## O-doped GaAlAs2 (P-4m2, 3.12% of As sites substituted, 6.8×10²⁰ cm⁻³), ordered alloy host, neutral dopants in a periodic supercell, lattice fixed at undoped r2SCAN values, Cs site, without spin-orbit coupling
LAK on r²SCAN geometries results
remark: not checked against measurements; another form is close in energy, and other methods may prefer it
calculated center of gravity of the minority-spin in-gap impurity band relative to the valence-band maximum: 1.71 eV
calculated minimum energy E_min of the impurity-derived minority-spin gap states (vs. VBM): 1.31 eV
calculated minority-spin in-gap impurity band maximum above the valence band edge: 1.83 eV
occupancy of the minority-spin in-gap impurity band: 0.0 %
O character of the minority-spin in-gap impurity band: 7 %
projection of the spin-down (minority) in-gap impurity band onto the atoms adjacent to O: 42 %

## Ga-doped ZnTe (F-43m, 2.8×10²⁰ cm⁻³, 1.56% of Zn sites substituted), periodically repeated neutral impurity, at the pure host's r2SCAN+rVV10 lattice constants, SOC not included
TASK on r²SCAN geometries results
remark: not checked against measurements
calculated center of gravity of the minority-spin in-gap impurity band relative to the valence-band maximum: 2.45 eV
calculated minimum energy E_min of the impurity-derived minority-spin gap states (vs. VBM): 2.22 eV
calculated minority-spin in-gap impurity band maximum above the valence band edge: 2.50 eV
occupancy of the minority-spin in-gap impurity band: 0.0 %
Ga character of the minority-spin in-gap impurity band: 34 %
projection of the spin-down (minority) in-gap impurity band onto the atoms adjacent to Ga: 46 %

## InAlP2 (P-4m2) with Si on 3.12% of the P sites (6.8×10²⁰ cm⁻³), ordered alloy, periodic array of neutral dopants, at the undoped r2SCAN lattice, no spin-orbit coupling
LAK on r²SCAN geometries results
remark: not checked against measurements; the valence band edge is ill-defined
calculated center of gravity of the minority-spin in-gap impurity band relative to the valence-band maximum: 0.49 eV
calculated minimum energy E_min of the impurity-derived minority-spin gap states (vs. VBM): 0.37 eV
calculated minority-spin in-gap impurity band maximum above the valence band edge: 0.65 eV
occupancy of the minority-spin in-gap impurity band: 0.0 %
Si character of the minority-spin in-gap impurity band: 21 %
projection of the spin-down (minority) in-gap impurity band onto the atoms adjacent to Si: 29 %

## 3C-SiC (space group F-43m) doped with 1.5×10²¹ cm⁻³ O occupying 3.12% of the Si sites, periodic impurities in the neutral charge state, lattice vectors from r2SCAN before doping, defect point group C2v, SOC off
LAK on r²SCAN geometries results
remark: not checked against measurements
calculated center of gravity of the minority-spin in-gap impurity band relative to the valence-band maximum: 2.02 eV
calculated minimum energy E_min of the impurity-derived minority-spin gap states (vs. VBM): 1.76 eV
calculated minority-spin in-gap impurity band maximum above the valence band edge: 2.12 eV
occupancy of the minority-spin in-gap impurity band: 0.0 %
O character of the minority-spin in-gap impurity band: 9 %
projection of the spin-down (minority) in-gap impurity band onto the atoms adjacent to O: 45 %

## 2H-MoTe2 (P63/mmc) with P on 1% of the Te sites (2.6×10²⁰ cm⁻³), bulk layered crystal, periodic array of neutral dopants, at the undoped r2SCAN+rVV10 lattice, no spin-orbit coupling
r²SCAN on r²SCAN+rVV10 geometries results
remark: not checked against measurements; the valence band edge is ill-defined
calculated center of gravity of the minority-spin in-gap impurity band relative to the valence-band maximum: 0.27 eV
calculated minimum energy E_min of the impurity-derived minority-spin gap states (vs. VBM): 0.25 eV
calculated minority-spin in-gap impurity band maximum above the valence band edge: 0.28 eV
occupancy of the minority-spin in-gap impurity band: 1 %
P character of the minority-spin in-gap impurity band: 16 %
projection of the spin-down (minority) in-gap impurity band onto the atoms adjacent to P: 19 %